Simulation summary

| Compound | Space group | System | Theory | Remark | Result | observed |
|---|---|---|---|---|---|---|
| Zr5Al3 | I4/mcm | (100) surface | r2SCAN | - | γ<sub>surf</sub> 1.98 J m-2 | - |
| ordered MgTe<sub>0.8</sub>S<sub>0.2</sub> | I-4m2, No. 119 | - | r2SCAN+rVV10 | - | ionisation energy of a hydrogen-like donor 80.7 meV; orbit radius of a donor electron in the hydrogenic model 12.4 Å; effective static dielectric constant seen by a point charge 7.3 | - |
| Nd3Zn4Si4 | Immm | - | r2SCAN | - | cell volume per atom 19.5 Å^3/atom | - |
| rock-salt ScN(100) surface | Fm-3m, No. 225 | - | r2SCAN | - | ionization potential 3.69 eV | - |
| RbLi2PTe4 | I-42m | - | r2SCAN+rVV10 | - | cell volume per atom 32.0 Å^3/atom | - |
| Cd<sub>3</sub>BeTe<sub>4</sub> (cadmium beryllium telluride) | P-43m, No. 215 | (100) face | the study of adsorption in HSE06+D4 (starting from r2SCAN's structures) | - | O adsorption energy (HSE06+D4) 1.10 eV; S adsorption energy (HSE06+D4) 0.40 eV; difference in adsorption energies ΔE<sub>ads</sub>(O) − ΔE<sub>ads</sub>(S) from D4-corrected HSE06 0.70 eV | - |
| intermetallic Ti<sub>2</sub>Zn<sub>3</sub>(100) surface | P4/m, No. 83 | - | r2SCAN | - | γ<sub>surf</sub> 1.74 J m-2 | - |
| TiZn<sub>8</sub>Si<sub>7</sub>Sb<sub>16</sub> | I-4, No. 82 | - | HSEsol | - | magnetic moment 0.00 Bohr magnetons per atom | - |
| Zn<sub>4</sub>OS<sub>3</sub> | P-43m, No. 215 | - | r2SCAN+rVV10 | - | magnetic moment 0.00 Bohr magnetons per atom | - |
| Dy<sub>2</sub>S<sub>3</sub> (dysprosium sulfide) | Pnma, No. 62 | start: r²SCAN | G0W0 from r2SCAN | 4f levels left out | min. E<sub>g</sub>^dir (G0W0, r2SCAN start) 1.72 eV; G₀W₀/r²SCAN gap difference E<sub>g</sub>(direct) − E<sub>g</sub>(fundamental) 0.00 eV | band gap = 1.77 eV (orthorhombic) |
| CeMoF<sub>6</sub> (cerium molybdenum fluoride) | Fm-3m, No. 225 | - | r2SCAN+U | - | calculated band-gap energy 1.05 eV | - |
| LaTa<sub>7</sub>O<sub>19</sub> (lanthanum tantalum oxide) | P-6c2, No. 188 | - | HSE06 | - | calculated smallest direct gap 4.75 eV; calculated density 8.44 g/cc; energy above the lowest-energy combination of other phases -12 meV atom⁻¹ | - |
| KHo(CO<sub>3</sub>)<sub>2</sub> | C2/c, No. 15 | - | r2SCAN | - | shear modulus G 28 GPa; tensile modulus 74 GPa | - |
| Li<sub>3</sub>Ni<sub>4</sub>SbO<sub>8</sub> | P-1, No. 2 | - | r2SCAN+U | - | highest magnetic moment on any atom 1.66 μ_B; μ<sub>0M</sub> 0.00 T; energy of the lowest non-ferromagnetic order relative to the ferromagnetic state -49 meV per magnetic atom | - |
| intermetallic Pt<sub>3</sub>Ga | P4/mbm, No. 127 | - | r2SCAN | - | calculated density 18.17 g/cc; energy above the lowest-energy combination of other phases -39 meV atom⁻¹; cohesive energy (E<sub>coh</sub>) 5.43 eV atom⁻¹; DOS at E<sub>F</sub> 0.54 per eV per atom | - |
| AgBiI4 | Imma | (100) surface | r2SCAN+rVV10 | - | E<sub>vac</sub> − E<sub>CBM</sub> (semilocal DFT) 4.24 eV; E<sub>vac</sub> − E<sub>VBM</sub> (semilocal DFT) 5.53 eV | AgBiI4 (cubic, Fd-3m): ionisation energy = 6.3 eV (film, UPS) |
| MnAl<sub>31</sub>O<sub>48</sub> (manganese aluminum oxide) | P1, No. 1 | - | r2SCAN | - | calculated density 4.03 g/cc; energy above the lowest-energy combination of other phases 9 meV atom⁻¹; cohesive energy (E<sub>coh</sub>) 6.40 eV atom⁻¹ | - |
| intermetallic ErMo<sub>2</sub>Al<sub>4</sub> | I4/mmm, No. 139 | - | r2SCAN | - | K<sub>0</sub> 143 GPa | - |
| Zr<sub>32</sub>IrTe<sub>31</sub> (zirconium iridium telluride) | Cm, No. 8 | - | r2SCAN | the magnetic order is undecided | highest magnetic moment on any atom 0.05 μ_B; μ<sub>0M</sub> 0.00 T; spin polarization ratio at the Fermi energy (absolute value) 9 %; energy of the lowest non-ferromagnetic order relative to the ferromagnetic state 1 meV per magnetic atom | - |
| TiV<sub>3</sub>N<sub>4</sub> (titanium vanadium nitride) | Pm-3m, No. 221 | - | r2SCAN | - | calculated density 5.84 g/cc; energy above the lowest-energy combination of other phases 70 meV atom⁻¹; cohesive energy (E<sub>coh</sub>) 6.16 eV atom⁻¹; DOS at E<sub>F</sub> 0.49 per eV per atom | - |
| Sc<sub>3</sub>Ti<sub>5</sub>N<sub>8</sub> (scandium titanium nitride) | R-3m, No. 166 | - | r2SCAN+rVV10 | - | shear modulus G 197 GPa; tensile modulus 475 GPa | - |
| HfOsGe | P-62m | (10-11) surface | r2SCAN | - | work function 3.97 eV | - |
| Hf<sub>3</sub>Zr<sub>2</sub>Si<sub>4</sub> (hafnium zirconium silicide) | P2<sub>1</sub>/c, No. 14 | (30-2) face | r2SCAN | - | γ<sub>surf</sub> 2.07 J m-2 | - |
| intermetallic Li<sub>3</sub>AgSn | R3m, No. 160 | - | r2SCAN+rVV10 | - | calculated density 4.77 g/cc; energy above the lowest-energy combination of other phases 12 meV atom⁻¹; cohesive energy (E<sub>coh</sub>) 2.64 eV atom⁻¹; DOS at E<sub>F</sub> 0.23 per eV per atom | - |
| Ba<sub>3</sub>GeO<sub>4</sub> | Pmn2<sub>1</sub>, No. 31 | - | HSE06 | - | calculated band-gap energy 3.59 eV | - |
| IrB (iridium boride) | P-6m2, No. 187 | H at an interstitial site | r2SCAN | - | single-atom hydrogen binding energy in the host -1.19 eV; volume occupied by a single inserted H atom 3.1 Å³; change in total magnetization of the cell upon insertion of one H atom 0.00 μ_B | - |
| La2MgGeO6 | R-3 | - | r2SCAN, of the electrons alone, at long wavelengths | - | birefringence 0.040; optical index n 2.094 | - |
| La<sub>3</sub>Ga<sub>5</sub>SnO<sub>14</sub> (lanthanum gallium tin oxide) | P321, No. 150 | ion: Bi3+ | r2SCAN with spin-orbit coupling, ΔSCF scaled to measurement | - | Bi³⁺ ¹S_0 → ³P_1 absorption energy 4.284 eV; Bi(III) photoluminescence (PL) energy 3.46 eV | - |
| EuAu2Hg | Cmcm | (110) surface | r2SCAN | on (110), next to Au, Eu and Hg | dissociation barrier of adsorbed H<sub>2</sub> (r2SCAN) 0.71 eV; E<sub>a</sub>(H<sub>2</sub>(g) dissociative adsorption, r2SCAN) 0.623 eV; E<sub>ads</sub>(dissociated H<sub>2</sub>, adjacent fragments, r2SCAN) 0.63 eV; r2SCAN saddle-point energy for H<sub>2</sub> dissociation 0.62 eV | - |
| Zr<sub>5</sub>Te<sub>4</sub> (zirconium telluride) | I4/m, No. 87 | anion: Te | r2SCAN | - | hydrolysis reaction energy ΔE for H<sub>2</sub>Te generation -0.50 eV per H₂O | - |
| In4Se3S2 | P21/m | - | HSEsol | - | calculated band-gap energy 1.03 eV | - |
| Ba<sub>6</sub>Ga<sub>7</sub>O<sub>16</sub> (barium gallium oxide) | I-43d, No. 220 | (100) face | r2SCAN | - | γ<sub>surf</sub> 0.57 J m-2 | - |